DFT results

## As2 In7 P2 Sb3 (R3m), -2.4% uniaxial strain parallel to [0001]
PET-OMat-S (machine-learned potential) results
wavenumber of the lowest-lying optical phonon at the Brillouin zone centre (negative if imaginary): 17.93 cm^-1